DFT results

At the DFT (r2SCAN) level, monoclinic Mo2Cr3B4 [P21/c] shows a molybdenum electric field gradient (V_zz) of 4.71 ×10²¹ V/m², a η of the EFG at Mo of 0.30, a magnitude of the Mo quadrupole coupling constant of 2.51 MHz and a highest-frequency Mo NQR line of 0.740 MHz.
According to DFT (r2SCAN), tetragonal Ca2Rh3PdSn4 [P-4m2] has a calcium electric field gradient (V_zz) of 0.85 ×10²¹ V/m², a η of the EFG at Ca of 0.38, a magnitude of the Ca quadrupole coupling constant of 0.837 MHz, a highest-frequency Ca NQR line of 0.177 MHz, a palladium electric field gradient (V_zz) of 5.92 ×10²¹ V/m² and a η of the EFG at Pd of 0.00.